DFT results

| Formula | Space group | System | Method | Remark | Result |
|---|---|---|---|---|---|
| Mg5Rh6Bi | C2/m, No. 12 | neutral antisite magnesium on the rhodium sublattice (Mg_Rh) (8-fold site), 36 atoms/cell | r2SCAN+D3(BJ) | - | density of states within about 0.4 eV of the Fermi energy 0.264 states/eV per atom |
| Rb2WF4Cl2 | C2/m, No. 12 | chlorine-site selenium (Se_Cl), substitution level 1/8 | r2SCAN+D3(BJ) | - | density of states within about 0.4 eV of the Fermi energy 0.668 states/eV per atom |
| ZrW2MoS8 | Cm, No. 8 | neutral interstitial lithium (Li_i), 24 atoms/cell | DFT-LDA | doubtful: the cells may differ in a second way, such as a distortion that only some of them made, so their differences needn't come from the stated change | density of states within about 0.4 eV of the Fermi energy 0.245 states/eV per atom |
| Ti6RuCu5 | P4mm, No. 99 | neutral copper-site vacancy (V_Cu) (site 3 of 5), 48 atoms/cell | vdW-DF2 | - | density of states within about 0.4 eV of the Fermi energy 0.748 states/eV per atom |
| Sc3In5 | Cmmm, No. 65 | - | optPBE-vdW | - | density of states within about 0.4 eV of the Fermi energy 0.656 states/eV per atom |
| TiWB2 | Amm2 | neutral W-on-Ti antisite, 28-atom cell | optB86b-vdW | - | density of states within about 0.4 eV of the Fermi energy 0.280 states/eV per atom |
| Pt2B | Fddd, No. 70 | neutral interstitial hydrogen (H_i), 24 atoms/cell | r2SCAN-L | - | density of states within about 0.4 eV of the Fermi energy 0.265 states/eV per atom |
| Zn7Al | C2/m, No. 12 | neutral zinc-site vacancy (V_Zn) (next to 4 Al and 8 Zn), 32 atoms/cell | HISS | - | density of states within about 0.4 eV of the Fermi energy 0.266 states/eV per atom |
| MgIn2Ga9 | P4/mmm | Ge substituting for In, 1 in 8 | DFT (PBEsol) | - | density of states within about 0.4 eV of the Fermi energy 0.381 states/eV per atom |
| Y3AlN | Cmcm, No. 63 | - | DFT-LDA | - | density of states within about 0.4 eV of the Fermi energy 0.754 states/eV per atom |
| La2CoPdC | P4/mmm | neutral Pd-on-Co antisite, 30-atom cell | HSEsol | - | density of states within about 0.4 eV of the Fermi energy 0.383 states/eV per atom |
| Sc4Ge3 | I-43d | - | DFT (PBEsol) | doubtful: the average over energy may be far from the value at the Fermi level itself, and can even change the other way | density of states within about 0.4 eV of the Fermi energy 0.517 states/eV per atom |
| SiSnBi | Cm, No. 8 | - | DFT (PBEsol) | doubtful | density of states within about 0.4 eV of the Fermi energy 0.497 states/eV per atom |
| ZrPdTe4 | P-3m1, No. 164 | zirconium-site molybdenum (Mo_Zr), substitution level 1/4 | PBEsol+SOC | - | density of states within about 0.4 eV of the Fermi energy 0.471 states/eV per atom; total magnetic moment per cell 2.185 Bohr magnetons; largest on-site spin moment 1.611 Bohr magnetons; magnitude of the largest atomic orbital magnetic moment 0.005 Bohr magnetons |
| Hf5TiC2N4 | P-3m1, No. 164 | neutral antisite titanium on the hafnium sublattice (Ti_Hf) (site 2 of 3), 36 atoms/cell | SG4 | - | density of states within about 0.4 eV of the Fermi energy 0.281 states/eV per atom |
| L12 Ni3Sn | - | tin-site chromium (Cr_Sn), substitution level 1/8 | r2SCAN+rVV10 | - | density of states within about 0.4 eV of the Fermi energy 0.842 states/eV per atom; largest on-site spin moment 2.507 Bohr magnetons |
| Y4SbAsSe2 | P2/m | - | HSE06 hybrid DFT | - | density of states within about 0.4 eV of the Fermi energy 0.315 states/eV per atom |
| MgAu8Ga2 | C2/m | - | HSE06 hybrid DFT | - | density of states within about 0.4 eV of the Fermi energy 0.211 states/eV per atom |
| AlB2-type chromium diboride | P6/mmm, No. 191 | boron-site phosphorus (P_B), 12.5% P-doped | r2SCAN meta-GGA | - | density of states within about 0.4 eV of the Fermi energy 0.340 states/eV per atom; spin polarisation near the Fermi level 42.93 %; total magnetic moment per cell 9.605 Bohr magnetons; largest on-site spin moment 2.427 Bohr magnetons |
| RhZnSb | F-43m, No. 216 | antimony-site bismuth (Bi_Sb), substitution level 1/8 | DFT (PBEsol) | - | density of states within about 0.4 eV of the Fermi energy 0.547 states/eV per atom |
| YPt9Ga2 | P4/mmm | neutral Pt vacancy (site 4 of 4), 24-atom cell | AM05 | - | density of states within about 0.4 eV of the Fermi energy 0.589 states/eV per atom |
| Al4Hf2ZrC6 | R3m, No. 160 | carbon-site silicon (Si_C) (site 2 of 6), substitution level 1/24 | r2SCAN meta-GGA | - | density of states within about 0.4 eV of the Fermi energy 0.123 states/eV per atom |
| SrLaTi2O6 | I-42m, No. 121 | neutral antisite lanthanum on the titanium sublattice (La_Ti), 40 atoms/cell | AM05 | - | density of states within about 0.4 eV of the Fermi energy 0.232 states/eV per atom |
| BaMgCu2Si2 | P-3m1, No. 164 | copper-site zinc (Zn_Cu), 5.56% Zn-doped | r2SCAN+SOC | - | density of states within about 0.4 eV of the Fermi energy 0.426 states/eV per atom |
| Nb8CuRh7 | C2/m | far pair | r2SCAN+D3(BJ) | - | density of states within about 0.4 eV of the Fermi energy 0.802 states/eV per atom; defect pairing energy (negative when pairing is favourable) 0.027 eV |
| RhCoZnSn | F-43m, No. 216 | cobalt-site manganese (Mn_Co), 25% Mn-doped | DFT (PBEsol) | doubtful | density of states within about 0.4 eV of the Fermi energy 0.574 states/eV per atom; total magnetic moment per cell 0.009 Bohr magnetons; largest on-site spin moment 2.641 Bohr magnetons; spin polarisation near the Fermi level -22.99 % |
| AuBiOS | Cmme, No. 67 | bismuth-site silicon (Si_Bi), substitution level 1/8 | DFT (PBEsol) | - | density of states within about 0.4 eV of the Fermi energy 0.124 states/eV per atom |
| IrGe4 | P3121 | Mo substituting for Ir, 1 in 6 | rev-vdW-DF2 | - | density of states within about 0.4 eV of the Fermi energy 0.337 states/eV per atom |
| CrTa2NbC4 | R3m | Sn substituting for Nb, 1 in 4 | HSE12s | - | density of states within about 0.4 eV of the Fermi energy 0.205 states/eV per atom; spin polarisation near the Fermi level -4.57 %; total magnetic moment per cell 10.74 Bohr magnetons; largest on-site spin moment 2.690 Bohr magnetons |
| V5PtC2 | Immm, No. 71 | - | DFT-LDA | - | density of states within about 0.4 eV of the Fermi energy 0.905 states/eV per atom |
| Ti2ZrMoC4 | R3m, No. 160 | neutral carbon-site vacancy (V_C) (next to 3 Mo and 3 Zr), 32 atoms/cell | HSE06 hybrid DFT | doubtful: the average over energy may be far from the value at the Fermi level itself, and can even change the other way | density of states within about 0.4 eV of the Fermi energy 0.217 states/eV per atom |
| Rh2Cu5 | C2/c, No. 15 | - | DFT-LDA | - | density of states within about 0.4 eV of the Fermi energy 0.968 states/eV per atom |